PET-MAD-S 1.6 (machine-learned potential) gives trigonal ZrMgN2 (P3m1) a bulk modulus B_0 of 164 GPa.
PET-OMAD-S (machine-learned potential) predicts that cubic W3Ge (Pm-3n) has a bulk modulus B_0 of 255 GPa.
hybrid DFT (HSE06) gives monoclinic GaCuMgTe3 (Cm) (lattice parameters set to MgCuInTe3 values) a bulk modulus B_0 of 32 GPa.
MACE-MPA-0 (machine-learned potential) gives tetragonal AuPt6Fe (P4/mmm) a bulk modulus B_0 of 225 GPa.
MACE-MPA-0 (machine-learned potential) predicts that trigonal Ti2TaBa3O9 (P-3m1) has a bulk modulus B_0 of 156 GPa.
CHGNet 0.3.0 (machine-learned potential) predicts that rhombohedral TaV2MgO6 (R3) has a bulk modulus B_0 of 110 GPa.
PET-OMat-S (machine-learned potential) predicts that orthorhombic NiLaLi2 (Cmcm) (remark: doubtful: it relaxed to a cell whose proportions differ from the given one's by over 8%) has a bulk modulus B_0 of 34 GPa.
PET-OMAD-S (machine-learned potential) gives orthorhombic Al6GaP2As5 (Imm2) a bulk modulus B_0 of 71 GPa.
MACE-MPA-0 (machine-learned potential) gives tetragonal SnPbIn2Rb2 (P4mm) a bulk modulus B_0 of 13 GPa.
DFT (r2SCAN) predicts that orthorhombic YMgNO (Pca21) (lattice parameters set to MgLaNO values) has a bulk modulus B_0 of 52 GPa.
HISS gives rhombohedral Zr6CSb (R-3) a bulk modulus B_0 of 123 GPa.
DFT-PBEsol predicts that orthorhombic ordered BaS0.25Se0.75 (Cmmm) has a bulk modulus B_0 of 42 GPa.